Pca2_1 HfO₂ (001) slab in vacuum (7 cation layers), c as the polar axis, unpassivated, surface polarity assigned as cleaved | HSE06 on r²SCAN+rVV10 geometries (remark: not checked against measurements; the film left that phase as it relaxed, and what it became depends on the search; the k-mesh can miss a band edge) | ionization energy at the positive polar face: 8.15 eV | ionization potential of the negatively polarized surface: 8.21 eV | electron affinity of the positive polar surface: 2.84 eV | electron affinity (negative polarization face): 2.91 eV | computed band gap (counting any surface states): 5.3 eV
a free-standing (010) film of 6 cation layers cut from polar orthorhombic (Pca21) ZrO2, polar axis c, with 1 × (O replaced by 2 F) on each face per 27 Å² cell | HSE06 on r²SCAN+rVV10 geometries (remark: not checked against measurements; the k-mesh can miss a band edge) | ionization energy averaged over both surfaces: 9.74 eV | EA (average of both surfaces): 4.14 eV | computed band gap (counting any surface states): 5.6 eV
unsupported 8-cation-layer Hf₀.₅Zr₀.₅O₂ (010) slab cleaved from the antipolar Pbca phase, pristine surface, alternating planes of hafnium and zirconium, indexed using lattice parameters 10.0, 5.2 and 5.1 Å | one-shot HSE06 on r²SCAN+rVV10 orbitals and geometries (remark: this method missed its lab check; the k-mesh can miss a band edge) | bulk-referenced IP of the surface with the higher vacuum energy: 9.91 eV | ionisation energy I from bulk Ev at the face with lower E_vac: 8.93 eV
free-standing (110) film of 5 cation layers cut from zinc blende (F-43m) ZnO, indices defined for lattice constants 4.5, 4.5, 4.5 Å, nothing adsorbed | HSE06 on r²SCAN+rVV10 geometries (remark: not checked against measurements; the k-mesh can miss a band edge) | ionization energy averaged over both surfaces: 6.86 eV | EA (average of both surfaces): 4.04 eV | computed band gap (counting any surface states): 2.8 eV
free-standing θ-Al₂O₃(001) slab (C2/m) with 6 cation layers, Miller indices referred to a 11.8 × 2.9 × 5.6 Å cell, 2×1 surface cell, 3 HF adsorbed per 34 Å² cell on each surface | r²SCAN+rVV10 (remark: the same calculation in HSE06 missed its lab check; some molecules are loosely bound and turn easily; sensitive to the arrangement of H; the k-mesh can miss a band edge) | ionization energy from the bulk VBM averaged over both surfaces: 8.51 eV
freestanding (001)-oriented monoclinic HfO₂ (P21/c) thin film with a thickness of 6 cation layers, 2×1 cell, bare, doped with 1 La for Hf and 1 interstitial H per 53 Å² cell, dopants in the outermost cation layer | one-shot HSE06 on r²SCAN+rVV10 orbitals and geometries (remark: not checked against measurements; the k-mesh can miss a band edge) | dopant-side surface ionization potential: 7.07 eV | VBM depth below the far-side vacuum level: 8.16 eV | E_vac − E_CBM at the surface near the dopants: 1.68 eV | EA (far face): 2.77 eV | computed band gap (counting any surface states): 5.4 eV
isolated GaN(0001) slab of 2 cation planes built from the P6_3mc wurtzite phase, adsorption of OH⁻ at the positive polar face and H⁺ at the opposite face, each at an areal density of 3 per 35 Å², 2×2 cell | one-shot HSE06 on r²SCAN+rVV10 orbitals and geometries (remark: not checked against measurements; sensitive to the arrangement of H; the k-mesh can miss a band edge) | ionization energy at the positive polar face: 7.35 eV | ionization potential of the negatively polarized surface: 5.02 eV | electron affinity of the positive polar surface: 4.02 eV | electron affinity (negative polarization face): 1.69 eV | computed band gap (counting any surface states): 3.3 eV
freestanding (100)-oriented brookite (Pbca) TiO₂ film 6 cation layers thick, Miller indices based on a 9.2 × 5.4 × 5.1 Å unit cell, relaxed in-plane lattice constants, areas taken before relaxation, unpassivated | one-shot HSE06 on r²SCAN+rVV10 orbitals and geometries (remark: not checked against measurements; the k-mesh can miss a band edge) | ionization energy averaged over both surfaces: 8.83 eV
substrate-free Hf₀.₅Zr₀.₅O₂ film 6 cation layers thick, cut parallel to the (101) plane of the tetragonal P42/nmc crystal, indexed on a 3.6 × 3.6 × 5.2 Å cell, Hf and Zr in alternate planes, bare, doped with 1 La for Hf and 1 interstitial H per 45 Å² cell, dopants in the middle layers | r²SCAN+rVV10 (remark: not checked against measurements; the doped film is only metastable; the k-mesh can miss a band edge) | ionisation energy on the higher-vacuum-level side: 7.14 eV | ionization energy of the surface with the lower vacuum level: 6.76 eV | electron affinity (EA) at the higher-vacuum-level face: 3.08 eV | χ (surface with lower E_vac): 2.70 eV | computed band gap (counting any surface states): 4.1 eV
a free-standing (11-20) film of 16 cation layers cut from wurtzite (P63mc) AlN, bare | r²SCAN+rVV10 (remark: not checked against measurements; the k-mesh can miss a band edge) | ionization energy averaged over both surfaces: 6.11 eV | EA (average of both surfaces): 2.35 eV | computed band gap (counting any surface states): 3.8 eV
unsupported (110) slab of rutile GeO₂ (space group P42/mnm) containing 4 cation layers, in-plane lattice constants optimized, areas taken before relaxation, unpassivated | one-shot HSE06 on r²SCAN+rVV10 orbitals and geometries (remark: not checked against measurements; the k-mesh can miss a band edge) | ionization energy averaged over both surfaces: 9.23 eV | EA (average of both surfaces): 5.62 eV | computed band gap (counting any surface states): 3.6 eV
freestanding (-111)-oriented monoclinic Hf₀.₅Zr₀.₅O₂ (P21/c) thin film with a thickness of 6 cation layers, Hf and Zr in alternate planes, bare, doped with 1 Ti for Hf per 44 Å² cell, dopants in the outermost cation layer | r²SCAN+rVV10 (remark: not checked against measurements; the k-mesh can miss a band edge) | dopant-side surface ionization potential: 7.00 eV | VBM depth below the far-side vacuum level: 6.84 eV | E_vac − E_CBM at the surface near the dopants: 3.52 eV | EA (far face): 3.36 eV | computed band gap (counting any surface states): 3.5 eV